{"compound": "perovskite LuGaO3", "space_group": "Pnma", "system": "(112) surface", "method": "r²SCAN", "surface energy σ [J m-2]": 1.5}